DFT results

Crystal & System & Method & Remark & Result \\
\hline
InGaZnO4 (amorphous) & O atom (of those within 4 Å) whose 1s level changes most at an O vacancy (charge +2) & LAK with a full core hole on r²SCAN geometries & such values missed their lab check; a learned potential made the glass; some sites include a lasting rearrangement of the glass & onset energy E_onset of the O K absorption edge at 0.25 Mb (average of 64 site values, 1 eV broadening, calibrated against the measured ZnO peak) 531.81 eV; lowest site-resolved O K-edge NEXAFS onset (64 sites, threshold of 0.25 Mb, spectra broadened by 1 eV and calibrated to the experimental peak of ZnO) 530.84 eV; max E_onset of the O K edge (64 sites, σ_abs = 0.25 Mb, broadening 1 eV, aligned to exp. ZnO peak) 532.83 eV; 1σ(E_onset) for O K-edge absorption over 64 sites 0.44 eV; mean O K-edge onset energy of the 3 sites coordinated by 2 Ga and 2 Zn (at a cross section of 0.25 Mb, 1 eV broadening, aligned to the experimental ZnO peak) 531.90 eV; mean O K-edge onset energy of the 4 sites coordinated by 2 In and 1 Ga (at a cross section of 0.25 Mb, 1 eV broadening, aligned to the experimental ZnO peak) 531.47 eV \\
a-InGaZnO (In:Ga:Zn = 1:1:4) & O atom (of a hydroxyl; neighbours Ga at 1.88 Å (which has 4 O), Zn at 2.05 Å (5 O), Zn at 2.24 Å (5 O); H at 1.010 Å; 1.01 Å from the defect) at interstitial H (charge +1; as a hydroxyl; nearest metals Zn at 2.3 Å, Ga at 2.4 Å, Ga at 2.7 Å, Zn at 2.8 Å and Zn at 3.2 Å), 1 eV broadening, energy scale calibrated to ZnO's measured peak & LAK with a full core hole on r²SCAN geometries & such values missed their lab check; a learned potential made the glass; includes a lasting rearrangement of the glass & rising-edge energy at 0.25 Mb in the O K-edge absorption spectrum 534.04 eV; spectral centroid Ec of the oxygen K-edge absorption in the range 528 to 548 eV 539.72 eV; O K-edge XAS peak position (1st of 2 peaks) 538.0 eV; position of the 2nd of 2 oxygen K-edge absorption peaks 540.3 eV \\
a-InGaZnO (In:Ga:Zn = 5:1:3) & O atom (neighbours In at 2.13 Å (which has 6 O), In at 2.16 Å (5 O), In at 2.27 Å (5 O), In at 2.28 Å (6 O)), defect-free, quenched sample 4, 1 eV broadening, energy scale calibrated to ZnO's measured peak & LAK with a full core hole on r²SCAN geometries & such values missed their lab check; a learned potential made the glass & rising-edge energy at 0.25 Mb in the O K-edge absorption spectrum 531.89 eV; spectral centroid Ec of the oxygen K-edge absorption in the range 528 to 548 eV 537.83 eV; O K-edge XAS peak position (1st of 2 peaks) 533.6 eV; position of the 2nd of 2 oxygen K-edge absorption peaks 538.0 eV \\
amorphous In-Ga-Zn oxide (In:Ga:Zn = 1:3:6) & O atom (of those within 4 Å) whose 1s level changes most at an O vacancy (charge +2) & LAK with a full core hole on r²SCAN geometries & such values missed their lab check; a learned potential made the glass; some sites aren't minima in HSE06; some sites include a lasting rearrangement of the glass & onset energy E_onset of the O K absorption edge at 0.25 Mb (average of 17 site values, 1 eV broadening, calibrated against the measured ZnO peak) 531.86 eV; lowest site-resolved O K-edge NEXAFS onset (17 sites, threshold of 0.25 Mb, spectra broadened by 1 eV and calibrated to the experimental peak of ZnO) 530.78 eV; max E_onset of the O K edge (17 sites, σ_abs = 0.25 Mb, broadening 1 eV, aligned to exp. ZnO peak) 532.43 eV; 1σ(E_onset) for O K-edge absorption over 17 sites 0.47 eV; mean O K-edge onset energy of the 3 sites coordinated by 2 Ga and 1 Zn (at a cross section of 0.25 Mb, 1 eV broadening, aligned to the experimental ZnO peak) 532.11 eV; ⟨E_onset⟩ of the O K edge (mean of 3 sites coordinated to 1 In + 1 Ga + 1 Zn, σ_abs = 0.25 Mb, broadening 1 eV, aligned to exp. ZnO peak) 531.55 eV \\
amorphous In-Ga-Zn oxide (In:Ga:Zn = 1:1:2) & O atom (neighbours Zn at 1.93 Å (which has 4 O), Zn at 2.01 Å (4 O), Zn at 2.03 Å (4 O), In at 2.11 Å (5 O)), defect-free, quenched sample 2, 1 eV broadening, energy scale calibrated to ZnO's measured peak & r²SCAN with a full core hole & such values missed their lab check; a learned potential made the glass & rising-edge energy at 0.25 Mb in the O K-edge absorption spectrum 532.23 eV; spectral centroid Ec of the oxygen K-edge absorption in the range 528 to 548 eV 538.55 eV; O K-edge XAS peak position (1st of 4 peaks) 534.4 eV; position of the 2nd of 4 oxygen K-edge absorption peaks 537.5 eV; oxygen K-edge NEXAFS peak position (3rd peak out of 4) 543.2 eV; X-ray absorption peak energy Ep (O K edge, 4th of 4 peaks) 545.0 eV \\
a-InGaZnO (In:Ga:Zn = 1:3:2) & O atom (neighbours Ga at 1.85 Å (which has 4 O), Zn at 2.10 Å (4 O), In at 2.11 Å (5 O)), defect-free, quenched sample 2, 1 eV broadening, energy scale calibrated to ZnO's measured peak & LAK with a full core hole on r²SCAN geometries & such values missed their lab check; a learned potential made the glass & rising-edge energy at 0.25 Mb in the O K-edge absorption spectrum 531.95 eV; spectral centroid Ec of the oxygen K-edge absorption in the range 528 to 548 eV 538.14 eV; O K-edge XAS peak position (1st of 2 peaks) 533.5 eV; position of the 2nd of 2 oxygen K-edge absorption peaks 542.8 eV \\
a-InGaZnO (In:Ga:Zn = 3:1:1) & O atom (of a hydroxyl; neighbours Ga at 2.04 Å (which has 5 O), In at 2.28 Å (5 O), In at 2.34 Å (6 O); H at 0.979 Å; 0.98 Å from the defect) at interstitial H (charge +1; as a hydroxyl; nearest metals Ga at 2.5 Å, Zn at 2.6 Å, In at 2.7 Å, In at 2.9 Å and In at 3.1 Å), 1 eV broadening, energy scale calibrated to ZnO's measured peak & r²SCAN with a full core hole & such values missed their lab check; a learned potential made the glass & rising-edge energy at 0.25 Mb in the O K-edge absorption spectrum 533.59 eV; spectral centroid Ec of the oxygen K-edge absorption in the range 528 to 548 eV 539.19 eV; O K-edge XAS peak position (1st of 2 peaks) 536.2 eV; position of the 2nd of 2 oxygen K-edge absorption peaks 539.3 eV \\
amorphous In-Ga-Zn oxide (In:Ga:Zn = 10:1:1) & O atom (neighbours Ga at 1.89 Å (which has 5 O), In at 2.16 Å (6 O), In at 2.26 Å (6 O), In at 2.33 Å (6 O)), defect-free, quenched sample 3, 1 eV broadening, energy scale calibrated to ZnO's measured peak & r²SCAN with a full core hole & such values missed their lab check; a learned potential made the glass & rising-edge energy at 0.25 Mb in the O K-edge absorption spectrum 531.82 eV; spectral centroid Ec of the oxygen K-edge absorption in the range 528 to 548 eV 538.63 eV; O K-edge XAS peak position (1st of 4 peaks) 534.7 eV; position of the 2nd of 4 oxygen K-edge absorption peaks 537.9 eV; oxygen K-edge NEXAFS peak position (3rd peak out of 4) 540.9 eV; X-ray absorption peak energy Ep (O K edge, 4th of 4 peaks) 546.6 eV \\
amorphous In-Ga-Zn oxide (In:Ga:Zn = 3:1:2) & O atom (neighbours Ga at 1.84 Å (which has 4 O), Zn at 1.94 Å (4 O), In at 2.13 Å (6 O)), defect-free, quenched sample 2, 1 eV broadening, energy scale calibrated to ZnO's measured peak & r²SCAN with a full core hole & such values missed their lab check; a learned potential made the glass & rising-edge energy at 0.25 Mb in the O K-edge absorption spectrum 532.20 eV; spectral centroid Ec of the oxygen K-edge absorption in the range 528 to 548 eV 538.42 eV; O K-edge XAS peak position (1st of 3 peaks) 534.2 eV; position of the 2nd of 3 oxygen K-edge absorption peaks 536.9 eV; oxygen K-edge NEXAFS peak position (3rd peak out of 3) 540.3 eV \\
In2O3 (amorphous) & O atom (neighbours In at 2.14 Å (which has 5 O), In at 2.14 Å (5 O), In at 2.15 Å (5 O), In at 2.23 Å (5 O)), defect-free, quenched sample 4, 1 eV broadening, energy scale calibrated to ZnO's measured peak & r²SCAN with a full core hole & such values missed their lab check; a learned potential made the glass & rising-edge energy at 0.25 Mb in the O K-edge absorption spectrum 531.51 eV; spectral centroid Ec of the oxygen K-edge absorption in the range 528 to 548 eV 538.54 eV; O K-edge XAS peak position (1st of 2 peaks) 533.2 eV; position of the 2nd of 2 oxygen K-edge absorption peaks 538.8 eV \\
indium gallium oxide (amorphous, 3 In per 1 Ga) & O atom (neighbours In at 2.14 Å (which has 6 O), In at 2.20 Å (5 O), In at 2.23 Å (5 O), In at 2.31 Å (5 O)), defect-free, quenched sample 3, 1 eV broadening, energy scale calibrated to ZnO's measured peak & r²SCAN with half a core hole & such values missed their lab check; a learned potential made the glass & rising-edge energy at 0.25 Mb in the O K-edge absorption spectrum 531.20 eV; spectral centroid Ec of the oxygen K-edge absorption in the range 528 to 548 eV 538.13 eV; O K-edge XAS peak position (1st of 3 peaks) 533.0 eV; position of the 2nd of 3 oxygen K-edge absorption peaks 538.5 eV; oxygen K-edge NEXAFS peak position (3rd peak out of 3) 541.0 eV \\
a-InGaZnO (In:Ga:Zn = 2:1:2) & O atom (of those within 4 Å) whose 1s level changes most at an O vacancy (charge 0) & r²SCAN with a full core hole & such values missed their lab check; a learned potential made the glass; some sites may ionize in a larger cell & onset energy E_onset of the O K absorption edge at 0.25 Mb (average of 16 site values, 1 eV broadening, calibrated against the measured ZnO peak) 531.86 eV; lowest site-resolved O K-edge NEXAFS onset (16 sites, threshold of 0.25 Mb, spectra broadened by 1 eV and calibrated to the experimental peak of ZnO) 531.05 eV; max E_onset of the O K edge (16 sites, σ_abs = 0.25 Mb, broadening 1 eV, aligned to exp. ZnO peak) 532.45 eV; 1σ(E_onset) for O K-edge absorption over 16 sites 0.52 eV; mean O K-edge onset energy of the 4 sites coordinated by 2 Ga and 1 Zn (at a cross section of 0.25 Mb, 1 eV broadening, aligned to the experimental ZnO peak) 532.42 eV; mean O K-edge onset energy of the 4 sites coordinated by 2 In and 2 Zn (at a cross section of 0.25 Mb, 1 eV broadening, aligned to the experimental ZnO peak) 531.58 eV \\
indium zinc oxide (amorphous, 1 In per 3 Zn) & O atom (neighbours Zn at 1.92 Å (which has 4 O), Zn at 1.93 Å (4 O), Zn at 1.96 Å (4 O), Zn at 2.02 Å (5 O)), defect-free, quenched sample 1, 1 eV broadening, energy scale calibrated to ZnO's measured peak & r²SCAN with half a core hole & such values missed their lab check; a learned potential made the glass & rising-edge energy at 0.25 Mb in the O K-edge absorption spectrum 532.22 eV; spectral centroid Ec of the oxygen K-edge absorption in the range 528 to 548 eV 539.22 eV; O K-edge XAS peak position (1st of 4 peaks) 534.2 eV; position of the 2nd of 4 oxygen K-edge absorption peaks 536.4 eV; oxygen K-edge NEXAFS peak position (3rd peak out of 4) 538.3 eV; X-ray absorption peak energy Ep (O K edge, 4th of 4 peaks) 541.1 eV \\
amorphous In-Zn oxide (In:Zn = 1:1) & O atom (neighbours Zn at 1.87 Å (which has 4 O), Zn at 1.91 Å (4 O), In at 2.00 Å (5 O)), defect-free, quenched sample 1, 1 eV broadening, energy scale calibrated to ZnO's measured peak & LAK with a full core hole on r²SCAN geometries & such values missed their lab check; a learned potential made the glass & rising-edge energy at 0.25 Mb in the O K-edge absorption spectrum 531.32 eV; spectral centroid Ec of the oxygen K-edge absorption in the range 528 to 548 eV 538.55 eV; O K-edge XAS peak position (1st of 4 peaks) 535.2 eV; position of the 2nd of 4 oxygen K-edge absorption peaks 537.8 eV; oxygen K-edge NEXAFS peak position (3rd peak out of 4) 540.5 eV; X-ray absorption peak energy Ep (O K edge, 4th of 4 peaks) 545.1 eV \\
amorphous Ga2O3 & O atom (of a hydroxyl; neighbours Ga at 1.92 Å (which has 4 O), Ga at 1.93 Å (5 O); H at 0.968 Å; 0.97 Å from the defect) at interstitial H (charge +1; as a hydroxyl; nearest metals Ga at 2.5 Å, Ga at 2.6 Å, Ga at 2.9 Å, Ga at 3.0 Å and Ga at 3.3 Å), 1 eV broadening, energy scale calibrated to ZnO's measured peak & LAK with a full core hole on r²SCAN geometries & such values missed their lab check; a learned potential made the glass & rising-edge energy at 0.25 Mb in the O K-edge absorption spectrum 534.34 eV; spectral centroid Ec of the oxygen K-edge absorption in the range 528 to 548 eV 539.46 eV; O K-edge XAS peak position (1st of 2 peaks) 536.3 eV; position of the 2nd of 2 oxygen K-edge absorption peaks 543.0 eV \\
a-InGaZnO (In:Ga:Zn = 2:1:1) & O atom (neighbours In at 2.03 Å (which has 6 O), In at 2.06 Å (5 O), In at 2.16 Å (6 O)), defect-free, quenched sample 4, 1 eV broadening, energy scale calibrated to ZnO's measured peak & r²SCAN with a full core hole & such values missed their lab check; a learned potential made the glass & rising-edge energy at 0.25 Mb in the O K-edge absorption spectrum 531.23 eV; spectral centroid Ec of the oxygen K-edge absorption in the range 528 to 548 eV 538.17 eV; O K-edge XAS peak position (1st of 3 peaks) 532.8 eV; position of the 2nd of 3 oxygen K-edge absorption peaks 535.4 eV; oxygen K-edge NEXAFS peak position (3rd peak out of 3) 538.4 eV \\
amorphous In-Ga-Zn oxide (In:Ga:Zn = 4:2:3) & O atom (of those within 4 Å) whose 1s level changes most at an O vacancy (charge +2) & LAK with a full core hole on r²SCAN geometries & such values missed their lab check; a learned potential made the glass; some sites aren't minima in HSE06; some sites include a lasting rearrangement of the glass & onset energy E_onset of the O K absorption edge at 0.25 Mb (average of 16 site values, 1 eV broadening, calibrated against the measured ZnO peak) 531.70 eV; lowest site-resolved O K-edge NEXAFS onset (16 sites, threshold of 0.25 Mb, spectra broadened by 1 eV and calibrated to the experimental peak of ZnO) 530.43 eV; max E_onset of the O K edge (16 sites, σ_abs = 0.25 Mb, broadening 1 eV, aligned to exp. ZnO peak) 533.14 eV; 1σ(E_onset) for O K-edge absorption over 16 sites 0.76 eV; intensity-weighted mean energy of O K-edge absorption in the 528–548 eV range, averaged over 16 sites, with spectra broadened by 1 eV and calibrated to the measured peak of ZnO 538.33 eV; center of gravity of the O K-edge absorption spectrum between 528 and 548 eV (broadened by 1 eV, calibrated against the measured peak of ZnO, lowest of 16 sites) 537.91 eV \\